First-principles data

Zn₂SiMoO₇ (Cm) was studied in MACE-MPA-0 (machine-learned potential), where its lowest optical phonon at the zone centre (negative if imaginary) equals -35.79 cm⁻¹.

scandium fluoride (Fm3̄m) was studied in PET-OMAD-S (machine-learned potential), where its lowest optical phonon at the zone centre (negative if imaginary) equals -203.4 cm⁻¹.

Zn₃HgS₄ (Pm) ((010) in-plane biaxial strain of +3%) was studied in PET-OMAD-S (machine-learned potential), where its lowest optical phonon at the zone centre (negative if imaginary) equals 35.29 cm⁻¹.

Within GGA-PBE, GeSnO4 (P-4m2) (on the lattice of HfSnO4) (remark: doubtful) is found to have a lowest optical phonon at the zone centre (negative if imaginary) of -58.77 cm⁻¹.

Within GGA-PBE, AlSc₄N₅ (I4/mmm) is found to have a lowest optical phonon at the zone centre (negative if imaginary) of -86.92 cm⁻¹.

A sheet of CdTiCl6 (+1.6% biaxial strain in its plane) was studied in GGA-PBEsol, where its lowest optical phonon at the zone centre (negative if imaginary) equals 37.75 cm⁻¹.

Within r²SCAN, a freestanding sheet of WSSe (both in-plane lattice constants changed by +1%) is found to have a lowest optical phonon at the zone centre (negative if imaginary) of 201.4 cm⁻¹.

WLi₄O₄ (I4/m) was studied in PET-OMAD-S (machine-learned potential), where its lowest optical phonon at the zone centre (negative if imaginary) equals 226.4 cm⁻¹.